First-principles data

| formula | system | functional | remark | ΔBE(O 1s) relative to the O mean in the defect-free film [eV] |
|---|---|---|---|---|
| amorphous InGaZnO₄ | O atom (neighbours Ga at 1.85 Å (which has 4 O), Zn at 2.01 Å (4 O), Ga at 2.09 Å (5 O), Zn at 2.21 Å (5 O); 3.75 Å from the defect) at an O vacancy (charge 0; the missing O was bonded to 2 In and 1 Zn; nearest metals In at 1.8 Å, In at 1.8 Å, Zn at 2.9 Å, Zn at 3.4 Å and Ga at 3.6 Å) | HSE06 ΔSCF on r²SCAN geometries | not checked against measurements; a learned potential made the glass | 0.09 |